First-principles data

According to r2SCAN, YRuGa5 (space group P4/mmm) has a lattice parameter along the a axis of 4.283 Å and a c-axis lattice parameter of 6.872 Å. According to r2SCAN+D3(BJ), a neutral Al vacancy in a sheet of CuAlTe2 (36-atom cell) has a theoretical widest gap in the density of states around E_F of 1.256 eV and a theoretical E_gap (HOMO-LUMO) of 0.000 eV. According to r2SCAN, Li substituting for Ag in Ag2SeO4 (space group Fddd) (1 in 8) has a lattice parameter along the a axis of 5.800 Å, a unit cell dimension b of 11.00 Å, a c-axis lattice parameter of 12.62 Å, a mean dopant-site bond length (CN = 6) of 2.400 Å and a relative change in volume per atom of -2.490 %. According to rMS-RPBEl, Mg substituting for Al in L12 TiAl3 (space group Pm-3m) (1 in 24) has an average DOS within approximately ±0.4 eV of the Fermi level of 0.524 states/eV per atom.